Formula  Symmetry  Case  Method  Remark  Result  experiment
Zr4PtZn  Cmmm  -  PBEsol  -  lowest optical phonon at the zone centre (negative if imaginary) 30.73 cm⁻¹  -
ScGa2  Cmcm, no. 63  -  HSE06  without LO-TO splitting  highest zone-center phonon frequency 276 cm-1  -
Ge2SnTe2S2  Cm, no. 8  -  HSE06  -  density of states within about 0.4 eV of the Fermi level 0.259 states/eV per atom; energy of mixing from Ge2SnTe4 and Ge2SnS4 in the C2/m structure 44.21 meV/atom  -
BaCaNi2Ru2Ge4  C222  -  AM05  doubtful: it includes the strain energy of another functional's geometry  formation energy -0.46 eV/atom  -
BaRu2O6  P-31m, no. 162  -  HISS  -  calculated band gap 0.00 eV  -
ZrTi2S3Se3  P3m1, no. 156  -  r2SCAN+D3(BJ)  -  volume 21.7 Å³/atom  -
Cu2ZnSnS3Se  P1, no. 1  +1% strain applied along the [010] axis  GW (G₀W₀@HSE06)  -  calculated band gap 1.00 eV  -
ordered V2Si0.5Sn0.5C  P-6m2, no. 187  in the V4GaSnC2 lattice  r2SCAN  -  calculated band gap 0.00 eV  -
CaSnO3  R3c, no. 161  -  HSE06  -  density 5.448 g/cm³; mean distance to the nearest neighbour 2.093 Å; lattice constant a 5.596 Å; lattice constant c 13.95 Å; mean distance from the Sn site to its 6 nearest neighbours 2.062 Å  CaSnO3 (perovskite type, Pnma): density 5.572 g/cm³ (X-ray cell volume)
ordered Cd0.2Hg0.8Se0.2Te0.8  R3m, no. 160  (11-20)-plane biaxial strain: +4.5%  SOGGA11  -  energy relative to the unstrained cell 11.56 meV/atom; mean in-plane stress, positive in tension 1.143 GPa  -
ordered Cd0.25Zn0.75O  P-4m2, no. 115  +1% strain applied along the [001] axis  PBEsol  -  lowest optical phonon at the zone centre (negative if imaginary) 62.63 cm⁻¹  -
2H-CrS2  -  -  LDA  -  volume 15.3 Å³/atom  -